{"formula": "Ca₂MoN₃", "sg": "P1̄", "case": "C substitutional on N (site 2 of 3), 1 in 18", "xc": "HSE12s", "computed gap between filled and empty levels [eV]": 1.132, "net spin moment of the cell [μB]": 1, "largest spin moment on one atom [μB]": 0.200}
{"formula": "PtTe2", "sg": "Pa-3", "case": "neutral Pt vacancy, 24-atom cell", "xc": "r2SCAN meta-GGA", "computed gap between filled and empty levels [eV]": 0.000}
{"formula": "NiO₆OsTl₂", "sg": "Fm3̄m", "case": "neutral Ni vacancy, 40-atom cell", "xc": "r2SCAN meta-GGA", "remark": "not the ground state; doubtful: the moment doesn't fit the electron count, so bands are partly filled on this k-mesh", "computed gap between filled and empty levels [eV]": 0.000}
{"formula": "As₄GaIn₅P₂", "sg": "P3m1", "case": "neutral As on the P site (next to 3 Ga and 1 In), 48-atom cell", "xc": "r2SCAN+D3(BJ)-ATM", "computed gap between filled and empty levels [eV]": 0.137}
{"formula": "InAsS", "sg": "P21/m", "xc": "r2SCAN meta-GGA", "computed gap between filled and empty levels [eV]": 0.000}
{"formula": "wolframite-type InO₄V", "sg": "P2/c", "case": "Zr substitutional on In, 1 in 4", "xc": "HSE06 hybrid DFT", "computed gap between filled and empty levels [eV]": 1.695, "net spin moment of the cell [μB]": 1, "largest spin moment on one atom [μB]": 0.829}
{"formula": "GaSe", "sg": "P6̄m2", "case": "Bi substitutional on Ga (site 1 of 2), 25% Bi", "xc": "TASK", "computed gap between filled and empty levels [eV]": 0.000}
{"formula": "Cu₂S₃Si", "sg": "Cmc2₁", "case": "vanadium substitutional on Si, 1 in 6", "xc": "HSE06+SOC", "computed gap between filled and empty levels [eV]": 1.239, "net spin moment of the cell [μB]": 1, "largest spin moment on one atom [μB]": 1.259, "largest orbital moment on one atom, in size [μB]": 0.022}
{"formula": "H₂ILiSe", "sg": "Pmma", "case": "neutral I vacancy, 40-atom cell", "xc": "CAM-B3LYP", "computed gap between filled and empty levels [eV]": 4.138, "net spin moment of the cell [μB]": 1, "largest spin moment on one atom [μB]": 0.245}
{"formula": "NbOCl2Br", "sg": "C2", "case": "neutral Nb vacancy, 30-atom cell", "xc": "DD-PBE0", "computed gap between filled and empty levels [eV]": 2.322, "net spin moment of the cell [μB]": 1, "largest spin moment on one atom [μB]": 0.557}
{"formula": "In7P6Sb", "sg": "R3m", "case": "neutral P interstitial, 42-atom cell", "xc": "vdW-DF2", "computed gap between filled and empty levels [eV]": 0.000}
{"formula": "In₂S₄Zn", "case": "sheet", "xc": "HSE12s", "computed gap between filled and empty levels [eV]": 0.325}